DFT results

Pb3ZnSTe3 [#160]; MS2 (remark: doubtful: it includes the strain energy of another functional's geometry); formation energy from the elements -0.32 eV per atom
Ba2Zn4AlGaCd2 [#38]; AM05 (remark: doubtful: it includes the strain energy of another functional's geometry); formation energy from the elements -0.17 eV per atom
NaSr2AgCl6 [R3]; vdW-DF2; formation energy from the elements -2.25 eV per atom
Mg5CdZn4Sn2 [#139]; PBEsol; formation energy from the elements -0.06 eV per atom
NaAgPtF6 [#149]; PET-MAD-S 1.6+D3(BJ) (machine-learned potential); formation energy from the elements -1.84 eV per atom
Lu3InGaN5 [#44]; PBEsol; formation energy from the elements -1.10 eV per atom
PdAg3 [#221]; r2SCAN; formation energy from the elements -0.07 eV per atom
SrNiAlGe2 [#107]; r2SCAN+rVV10; formation energy from the elements -0.45 eV per atom
Rh2In3Sn [#42]; MACE-MPA-0 (machine-learned potential); formation energy from the elements -0.37 eV per atom
Ba2SeTe [#123]; rev-vdW-DF2; formation energy from the elements -1.96 eV per atom
ZrGaAl2 [#139]; MACE-MPA-0 (machine-learned potential); formation energy from the elements -0.48 eV per atom
HfZrLi2 [#99]; rev-vdW-DF2; formation energy from the elements 0.12 eV per atom
NiCu3 [#221]; PBEsol; formation energy from the elements 0.01 eV per atom
WRuNi2 [#139]; r2SCAN; formation energy from the elements 0.01 eV per atom
Ca2IrCuN2 [#47]; optB88-vdW; formation energy from the elements -0.92 eV per atom
RaSrSe2 [#166]; r2SCAN; formation energy from the elements -2.29 eV per atom
PdIn2 [#129]; HSE06 (remark: doubtful: it includes the strain energy of another functional's geometry); formation energy from the elements -0.41 eV per atom
La2PdPt [#38]; PBEsol; formation energy from the elements -0.94 eV per atom
Tl2ZrCl4I2 [#12]; PBEsol; formation energy from the elements -1.36 eV per atom
HfZrTiTe6 [P3m1]; rev-vdW-DF2; formation energy from the elements -0.82 eV per atom
WSnS2Se2 [#160]; rVV10; formation energy from the elements -0.29 eV per atom
SrCd2PtPb [#107]; HSE06; formation energy from the elements -0.46 eV per atom
YNi3Cu2 [#191]; MACE-MPA-0 (machine-learned potential); formation energy from the elements -0.28 eV per atom
LaPt4Ag [#187]; r2SCAN+SOC; formation energy from the elements -0.68 eV per atom
W5Nb4 [#12]; HSE06; formation energy from the elements -0.05 eV per atom
Sr2IrRhN2 [#47]; PBEsol; formation energy from the elements -0.61 eV per atom
V6Mo3W [#38]; PET-OMAD-S (machine-learned potential); formation energy from the elements -0.10 eV per atom
Ag7Al [#225]; AM05; formation energy from the elements -0.05 eV per atom
In4N3P [#156]; PBEsol; formation energy from the elements 0.07 eV per atom
rock-salt ZrC [Fm-3m]; PET-MAD-S 1.6 (machine-learned potential); formation energy from the elements -1.05 eV per atom [observed: formation enthalpy = -44.1 kcal/mol (298 K)]
Ca3ZnN2O [#123]; MACE-MPA-0+D3(BJ) (machine-learned potential); formation energy from the elements -1.50 eV per atom
V3Co2Ir [C2/m]; rVV10 (remark: doubtful: it includes the strain energy of another functional's geometry); formation energy from the elements -0.25 eV per atom